Computed values

r2SCAN meta-GGA gives trigonal Co2Ni3Al4 (space group P-31m) (remark: the magnetic order is undecided) a magnetic moment of 0.03 μB per atom.
r2SCAN+rVV10 predicts that tetragonal AgBaN (space group I4/mmm) has a volume of 22.7 Å³ per atom.
r2SCAN meta-GGA predicts that tetragonal V3Cu11Sb2 (space group P4mm) has a magnetic moment of 0.00 μB per atom.
r2SCAN meta-GGA predicts that tetragonal SrGeN2 (space group I-42d) has a calculated band gap of 3.23 eV.
r2SCAN meta-GGA predicts that trigonal YAl2Si2 (space group P-3m1) has a density of 3.30 g/cm³, an energy above competing phases of -12 meV/atom, a cohesive energy of 4.54 eV/atom and a states at Fermi level of 0.31 per eV per atom.
r2SCAN+rVV10 gives α-ThC2 (space group C2/c) a magnetic moment of 0.00 μB per atom.
HSE06+D3 gives orthorhombic TlBi4O4Cl7 (space group C2221) a magnetic moment of 0.00 μB per atom.
r2SCAN meta-GGA predicts that InSe: monolayer InSe with 1 F and 2 O added, structure eb7f5a has an energy from the start of -0.03 eV.
r2SCAN+rVV10 predicts that tetragonal PbSnF8 (space group I-4) has a magnetic moment of 0.00 μB per atom.
PBE-D4 predicts that K on Al in CHA-type silica with 0 Ge has a binding of N2 of 27.1 kJ/mol, a binding of CO2 of 42.5 kJ/mol and a largest sphere that passes of 3.3 Å.
r2SCAN meta-GGA predicts that tetragonal AcRhN (001) (space group P42/mmc) has a surface energy of 1.35 J/m².
DFT (PBE) predicts that the NH-bridged Si dimer with Br on the left atom and F on the right has a strain and crowding energy of 0.28 eV per dimer and an ionisation energy of 5.17 eV.
r2SCAN predicts that SnSe, doped with 10^20.42 cm⁻³ Na, grown at 700 °C with anion share 1 has a log10 of the holes per cm³ of 20.54, a log10 of the compensating charge per cm³ of 16.73 and a supersaturation of -0.108 eV.
r2SCAN+rVV10 gives ThNTe (space group I4/mmm) a calculated least direct gap of 0.10 eV.
r2SCAN meta-GGA predicts that tetragonal HfNi2Si3 (space group I4/mmm) has a magnetic moment of 0.00 μB per atom.
r2SCAN meta-GGA predicts that HfSi2 (space group Pmmn) has a mean surface energy of the equilibrium shape of 1.55 J/m², a flatness of the equilibrium shape of 1.17, an elongation of the equilibrium shape of 1.14 and a formation energy of a 5 nm particle of -0.314 eV per atom.
r2SCAN meta-GGA predicts that orthorhombic BaNiN (space group Pbcm) has a formation energy of -0.59 eV per atom.
DFT (PBE) predicts that Y2Hf2HO (space group P-4m2) has a formation energy of -0.96 eV per atom.
r2SCAN+rVV10 gives the (10-1) surface of La2C2Te (space group C2/m) a work function of 2.89 eV.
HSE06+D3 predicts that monoclinic BiInP2S6 (space group P21) has a volume of 23.3 Å³ per atom.
G₀W₀@r2SCAN predicts that MgCdSiSe4 (space group I-4) has a calculated excess of the least direct gap over the band gap by G0W0, before the exciton of 0.09 eV.
DFT (PBEsol) predicts that the Ag/2-layer MgS/GaAs(110) stack has a log10 of the density of mid-gap states of 13.38 per eV and cm² and a work of separation of 1.19 J/m².
r2SCAN meta-GGA predicts that MgPb (space group P4/mmm) has a volume of 25.6 Å³ per atom.
PBEsol predicts that Si(001) + 1 Cl + 1 P + 4 H (structure 028278) has an energy from the start of -2.79 eV.